SiH3I in P21/c, no. 14
functional: r2SCAN+rVV10
electrons per atom (filled shells, Si 3p): 2.4
band centre from the valence band top (filled shells, Si 3p): -2.89 eV
electrons per atom (filled shells, H 1s): 1.1
band centre from the valence band top (filled shells, H 1s): -3.71 eV
electrons per atom (filled shells, I 5p): 5.2
band centre from the valence band top (filled shells, I 5p): -0.97 eV

BaAgAs in I41md, no. 109
functional: r2SCAN+rVV10
mean Bader basin volume (Ba): 27.2 Å³
mean Bader basin volume (Ag): 24.5 Å³
mean Bader basin volume (As): 30.4 Å³

CsMnS2 in C2/m, no. 12
functional: r2SCAN+rVV10 shifted to the HSE06 gap
refractive index at long wavelengths: 2.24
electronic permittivity: 5.03
refractive index at 589 nm: 2.24
birefringence at long wavelengths: 0.425
birefringence at 589 nm: 0.286
onset of direct absorption at 1 per μm: 1.51 eV

Sc12Ni6Sb in Im-3, no. 204
functional: r2SCAN
formation energy: -0.45 eV per atom